Computed values

- HfO4Zr (space group Pc), pair made of an Y-for-Zr substitution and an Y-for-Zr substitution (Y_Zr–Y_Zr), polar orthorhombic phase, Hf and Zr in alternate (001) planes, charge 0: r²SCAN (remark: such values missed their lab check) initial-state O 1s core-level binding energy shift relative to the pristine crystal for an atom 4.0 Å from the defect center (2nd highest value among 3 inequivalent site types at that distance) -0.20 eV, initial-state O 1s core-level binding-energy shift relative to the perfect crystal (single atom 4.0 Å from the defect center, highest value among 3 inequivalent sites at that distance) -0.05 eV, ΔE_B(O 1s) w.r.t. perfect bulk (initial-state approx., 1 atom, 4.2 Å from defect center) 2.87 eV
- cubic O3Y2, pair made of a Si-for-Y substitution and a N-for-O substitution (Si_Y–N_O), charge -2, on the Y site with 6 O at 2.25 to 2.33 Å: r²SCAN (remark: such values missed their lab check) ΔE_B(O 1s) w.r.t. perfect bulk (initial-state approx., 1 atom, 4.0 Å from defect center) -0.46 eV, ΔE_B(O 1s) w.r.t. perfect bulk (initial-state approx., 1 atom, 4.1 Å from defect center) -0.45 eV, ΔE_B(O 1s) w.r.t. perfect bulk (initial-state approx., 1 atom, 4.2 Å from defect center) -0.48 eV
- monoclinic HfO2, pair made of a F-for-O substitution and a Ba-for-Hf substitution (F_O–Ba_Hf), charge -3, on the O site with 3 Hf at 2.04 to 2.14 Å: r²SCAN (remark: such values missed their lab check) ΔE_B(O 1s) w.r.t. perfect bulk (initial-state approx., 1 atom, 3.1 Å from defect center) -0.52 eV, ΔE_B(O 1s) w.r.t. perfect bulk (initial-state approx., 1 atom, 3.3 Å from defect center) -1.23 eV, oxygen 1s initial-state core-level shift (CLS) in binding energy with respect to the pristine crystal, for the one atom with the lower value among 2 inequivalent types 3.8 Å from the center of the defect -1.02 eV, O 1s BE(defective) − BE(pristine), initial state only, single atom, higher-valued of 2 kinds of site at 3.8 Å from the defect centre -0.41 eV, ΔE_B(O 1s) w.r.t. perfect bulk (initial-state approx., 1 atom, 4.0 Å from defect center) -0.94 eV
- monoclinic ZrO2 (space group P21/c), C on O's site next to Y on Zr's site, charge +3, on the O site with 3 Zr at 2.05 to 2.16 Å: r²SCAN (remark: such values missed their lab check) ΔE_B(O 1s) w.r.t. perfect bulk (initial-state approx., 1 atom, 3.3 Å from defect center) 0.56 eV, oxygen 1s initial-state core-level shift (CLS) in binding energy with respect to the pristine crystal, for the one atom with the lower value among 2 inequivalent types 3.4 Å from the center of the defect 0.44 eV, O 1s BE(defective) − BE(pristine), initial state only, single atom, higher-valued of 2 kinds of site at 3.4 Å from the defect centre 0.68 eV, ΔE_B(O 1s) w.r.t. perfect bulk (initial-state approx., 1 atom, 3.5 Å from defect center) 0.60 eV, ΔE_B(O 1s) w.r.t. perfect bulk (initial-state approx., 1 atom, 3.7 Å from defect center) 0.36 eV, ΔE_B(O 1s) w.r.t. perfect bulk (initial-state approx., 1 atom, 4.2 Å from defect center) 0.68 eV
- A-La2O3, pair made of a Sr-for-La substitution and a F-for-O substitution (Sr_La–F_O), charge 0, on the O site with 6 La at 2.73 Å: r²SCAN (remark: such values missed their lab check) initial-state O 1s core-level binding-energy shift relative to the perfect crystal, averaged over 2 atoms 2.4 Å from the defect center -0.17 eV, initial-state O 1s core-level binding-energy shift relative to the perfect crystal, averaged over 2 atoms 3.2 Å from the defect center -0.08 eV, ΔE_B(O 1s) w.r.t. perfect bulk (initial-state approx., 1 atom, 3.5 Å from defect center) -0.17 eV, ΔE_B(O 1s) w.r.t. perfect bulk (initial-state approx., 1 atom, 3.6 Å from defect center) 0.05 eV, ΔE_B(O 1s) w.r.t. perfect bulk (initial-state approx., 1 atom, 3.8 Å from defect center) -0.17 eV, initial-state O 1s core-level binding-energy shift relative to the perfect crystal, averaged over 2 atoms 4.1 Å from the defect center 0.04 eV
- rhombohedral AlLaO3, Zn-for-Al substitution (Zn_Al), charge -1: r²SCAN (remark: such values missed their lab check) initial-state O 1s core-level binding-energy shift relative to the perfect crystal, averaged over 6 atoms 2.0 Å from the defect center -0.32 eV